First-principles data

[DFT (LDA)] TaTiRu3Co3 (space group P4mm) (remark: doubtful: it includes the strain energy of another functional's geometry): formation energy per atom = -0.22 eV per atom
[DFT-PBE] Zr3W3Al2C4 (space group P-3m1, #164): electronic DOS in a window of about ±0.4 eV centered on the Fermi energy = 0.386 states/eV per atom
[PET-OMAD-S (machine-learned potential)] Hf3CN2 (space group P-3m1, #164): elastic stiffness constant C44 = 193.8 GPa, νH = 0.231, polycrystalline longitudinal elastic wave velocity vl = 5.880 km s⁻¹, transverse sound velocity vt of the polycrystalline aggregate = 3.477 km s⁻¹, Debye temperature from elastic constants = 505.5 K
[AM05] Pb2GeSSe2 (space group Immm, #71): computed minimum direct energy gap = 0.168 eV
[DFT-r2SCAN] chalcopyrite ZnGeP2 (space group I-42d, #122): CBM effective mass = 0.76 m_e
[PBE+D3(BJ)] Sb4Se3Te3, sheet, +1.5% biaxial strain in its plane: hole effective mass mh* harmonically averaged over directions = 1.091 m_e, strain energy per atom = 3.541 meV atom⁻¹, mean in-plane stress (σxx + σyy)/2 (negative in compression) = 1.244 N/m
[MACE-MPA-0 (machine-learned potential)] Ba2BiVO6 (space group Pm, #6): mean atomic volume = 19.5 Å^3/atom
[DFT-r2SCAN] Ta3W3N4 (space group P4mm, #99), uniaxial strain ε = -1% along [110]: mean atomic volume = 11.6 Å^3/atom
[PET-OMAD-S (machine-learned potential)] Pb2GaSbO6 (space group P4/mmm, #123), +2% equibiaxial strain in (100): strain energy per atom = 8.500 meV atom⁻¹, mean in-plane stress (negative in compression) = 5.196 GPa
[PBE+D3] Na2O (space group Pn-3m) (remark: without LO-TO splitting): top zone-centre optical mode = 435 cm⁻¹
[GFN1-xTB (tight binding)] rock-salt PbSe (space group Fm-3m), started as Pnma: ΔE relative to the B1 phase = 14.12 meV atom⁻¹
[PET-OMat-S (machine-learned potential)] GaNbCS (space group R3m, #160): min. optical phonon freq. at Γ (imag. as negative) = 119.9 cm⁻¹